Simulation summary

## FeRh₄ZnIn₂ (P4/mmm), tin replacing indium (site 1 of 2), 25% Sn
PBEsol results
density of electronic states g(E) within roughly 0.4 eV on either side of the Fermi level: 0.605 states/eV per atom
spin polarization near E_F: -56.93 %
net spin magnetisation per cell: 8.484 μ_B
max. atomic spin moment m_s: 3.275 μ_B

## NiAl8 (I4/mmm)
revTPSS results
density of electronic states g(E) within roughly 0.4 eV on either side of the Fermi level: 0.429 states/eV per atom

## wolframite indium niobate, molybdenum replacing niobium, 1 in 4
r2SCAN results
net spin magnetisation per cell: 1 μ_B

## InGa₃N₂Sb₂ (Cm)
PBEsol results
formation energy per atom: 0.03 eV/atom

## (112̄0) U₂PN₂ surface (P3̄m1), 7.5 Å film
PBEsol results
net spin moment: 0.45 Bohr magnetons per atom

## CZTS (I4̄), bismuth replacing sulfur, 1 in 16
r2SCAN results
unit cell dimension a: 5.445 Å
length of lattice vector c: 11.00 Å
average distance from the dopant site to its 4 nearest neighbors: 2.658 Å
change in cell volume per atom: 2.831 %

## calcium metagermanate (R3̄)
HSE06 results
calculated lowest direct band-gap energy E_dir: 6.097 eV

## Ti₃AuN₂ (P6₃/mmc)
r2SCAN+SOC results
density of electronic states g(E) within roughly 0.4 eV on either side of the Fermi level: 0.541 states/eV per atom

## Cd₃ZnSe₂Te₂ (Pm), indium replacing cadmium (site 2 of 3), 1 in 12
HSE06 results
calculated largest energy gap near the Fermi level: 0.954 eV
calculated HOMO-LUMO energy gap ΔE_HL: 0.000 eV

## (100) TiSi₂C₃ surface (Imm2), 9.4 Å film
r2SCAN results
surface energy per unit area: 2.31 J/m^2

## Mg3Hf2 (R-3m), (11-20) surface, 9.5 Å film
HSE06 results
calculated energy gap: 0.00 eV

## PdGeBi (C2/m)
MACE-MPA-0 (machine-learned potential) results
cell volume per atom: 23.0 Å3/atom

## PtSbSe (P2₁3)
r2SCAN results
density of electronic states g(E) within roughly 0.4 eV on either side of the Fermi level: 0.398 states/eV per atom

## CdI2-type hafnium ditelluride, selenium replacing tellurium, 1 in 18
HSE06+D3(BJ) results
substitution energy: -0.73 eV

## (100) Pt₄Pd₃Sb surface (I4/mmm), 6.0 Å film
HSE06 results
density of electronic states g(E) within roughly 0.2 eV on either side of the Fermi level: 0.592 states/eV per atom

## KTbS₂ (R3̄m), strontium replacing terbium, 1 in 7
PBEsol results
unit cell dimension a: 4.037 Å
length of lattice vector c: 21.69 Å
average distance from the dopant site to its 6 nearest neighbors: 2.919 Å
change in cell volume per atom: 1.067 %